A neutral platinum antisite on the arsenic site in platinum gallium arsenide (Pt5GaAs) (P4/mmm, tetragonal) (28-atom cell) was studied in v2-sregTM, where its density of states within about 0.4 eV of the Fermi level equals 0.504 states/eV per atom. A neutral phosphorus-site vacancy in calcium platinum phosphide (CaPtP) (P-3m1, trigonal) (54-atom cell) was studied in r2SCAN meta-GGA, where its density of states within about 0.4 eV of the Fermi level equals 0.494 states/eV per atom. Within r2SCAN+D3(BJ), Se36S17I (C2, monoclinic) is found to have a largest spin moment on one atom of 0.187 μB. Within r2SCAN meta-GGA, substitutional gold on the nickel site in beta-NiMn (1 in 16) is found to have a substitution energy of 0.71 eV.